The Cd_Zn defect in cubic perovskite rubidium trifluorozincate (1 in 8) was studied in PET-OMat-S (machine-learned potential), where its energy of substitution equals 0.49 eV.

Within PBE, the Li_Ga defect in Al3Ga2 (space group C2/m, No. 12) (1 in 12) is found to have an energy of substitution of -0.54 eV.

Within SevenNet-0 (machine-learned potential), the N_O defect (site 2 of 4) in Ba2O9SnSrZr2 (space group Cmmm, No. 65) (1 in 18) is found to have an energy of substitution of 4.96 eV.

Within LDA, the Fe_Mo defect (site 2 of 2) in Mo2S6W (space group Cm, No. 8) (1 in 6) (remark: doubtful: it includes the strain energy of another functional's geometry) is found to have an energy of substitution of 3.10 eV.

The O_N defect (next to 2 Hf and 4 Zr) in HfN5Zr4 (space group I4/m, No. 87) (1 in 20) was studied in PW91 (remark: doubtful: it includes the strain energy of another functional's geometry), where its energy of substitution equals -1.01 eV.

The Al_Sn defect in O5SnW (space group Pmc2_1, No. 26) (1 in 4) was studied in PBEsol, where its energy of substitution equals -1.82 eV.

Within MACE-MPA-0 (machine-learned potential), the S_P defect (4-fold site) in beta-tungsten diphosphide (1 in 24) is found to have an energy of substitution of 0.52 eV.

Sb substituting for Si in Ge2SiC (space group P-4m2) (1 in 8) was studied in r²SCAN, where its energy of substitution equals 1.36 eV.

Zn substituting for Ga in GaAlSb2 (space group P-4m2) (1 in 8) was studied in MACE-MPA-0+D3(BJ) (machine-learned potential), where its energy of substitution equals 0.31 eV.

The Ga_Ge defect in GeO4Si (space group Cmmm, No. 65) (under +1.6% of biaxial strain in the (001) plane ({001} on the underlying tetragonal axes), 1 in 4) was studied in PBEsol (remark: doubtful: it includes the strain energy of another functional's geometry), where its energy of substitution equals 1.24 eV.

Within PET-MAD-S 1.6 (machine-learned potential), the Al_Sn defect in CHf2Sn MAX phase (1 in 8) is found to have an energy of substitution of 0.12 eV.

Within revPBE, the Ge_Al defect in lanthanum aluminium oxide (LaAlO3) (space group I4/mcm, No. 140) (1 in 8) (remark: doubtful: it includes the strain energy of another functional's geometry) is found to have an energy of substitution of 6.70 eV.

Within PBEsol, the C_N defect in w-boron nitride (1 in 24) is found to have an energy of substitution of 4.73 eV.

Within LDA, the Sn_In defect in GaInO3 (space group R32, No. 155) (1 in 8) (remark: doubtful: it includes the strain energy of another functional's geometry) is found to have an energy of substitution of 0.87 eV.

The F_O defect (next to 1 Cd, 1 Ga and 2 In) in CdGaInO4 (space group Imma, No. 74) (1 in 16) was studied in SevenNet-l3i5 (machine-learned potential), where its energy of substitution equals -0.63 eV.

Co substituting for Pd in Pt5PdSi3 (space group C2) (1 in 4) was studied in PET-OMat-S (machine-learned potential), where its energy of substitution equals 0.43 eV.

The As_N defect (site 2 of 4) in AlGa5N6 (space group R3, No. 146) (1 in 24) was studied in PBEsol, where its energy of substitution equals 3.37 eV.

Within PBEsol, the I_S defect in Mo3S2Te6W (space group P-6m2, No. 187) (1 in 6) (remark: doubtful: it includes the strain energy of another functional's geometry) is found to have an energy of substitution of 1.04 eV.

The Bi_As defect (site 2 of 3) in As3Ga5P2 (space group R3m, No. 160) (1 in 12) was studied in PBE (remark: doubtful: it includes the strain energy of another functional's geometry), where its energy of substitution equals 1.27 eV.

The Cl_Te defect (next to 2 Mn and 2 Zn) in MnTe3Zn2 (space group Cm, No. 8) (1 in 18) was studied in MACE-MPA-0 (machine-learned potential), where its energy of substitution equals -0.65 eV.

The Ge_P defect in HfMgP2 (space group R-3m, No. 166) (1 in 14) was studied in PET-OMAD-S (machine-learned potential), where its energy of substitution equals 1.85 eV.

Within PBEsol, the B_Si defect (site 3 of 10) in Ge2Si5 (space group R3m, No. 160) (1 in 30) is found to have an energy of substitution of 0.67 eV.

Bi substituting for Sn in SnGeO4 (space group P-421m) (1 in 4) was studied in PBEsol, where its energy of substitution equals 3.06 eV.

Within SevenNet-0 (machine-learned potential), Li substituting for Zn (site 2 of 2) in CdZn2S3 (space group R3) (1 in 8) is found to have an energy of substitution of -0.18 eV.

The Sb_Si defect (next to 4 Ni) in CoNi3Si8 (space group Pmmm, No. 47) (1 in 16) was studied in PBEsol, where its energy of substitution equals 2.01 eV.

The W_Hf defect in CHf2N3Ta2 (space group P-6m2, No. 187) (1 in 8) was studied in r²SCAN (remark: doubtful), where its energy of substitution equals 3.65 eV.

The Al_Sn defect in kesterite-type copper zinc tin selenide (1 in 4) was studied in MACE-MPA-0+D3(BJ) (machine-learned potential), where its energy of substitution equals -1.13 eV.

Al substituting for Zn in MgZnSe2 (space group R3m) (1 in 7) was studied in PBE, where its energy of substitution equals 0.83 eV.

Within WC, the Nb_Ta defect in A15 SnTa3 (1 in 24) (remark: doubtful: it includes the strain energy of another functional's geometry) is found to have an energy of substitution of -0.20 eV.

Si substituting for In in AlIn (space group R-3m) (1 in 16) was studied in SevenNet-0 (machine-learned potential), where its energy of substitution equals 0.38 eV.

Within PET-OMAD-S (machine-learned potential), Cu substituting for Pb in PbSnSSe (space group R3m) (1 in 7) is found to have an energy of substitution of 0.99 eV.

Within PBEsol, Pb substituting for In (site 3 of 3) in In3Ga2AlSb6 (space group P3m1) (1 in 9) (remark: doubtful) is found to have an energy of substitution of 0.85 eV.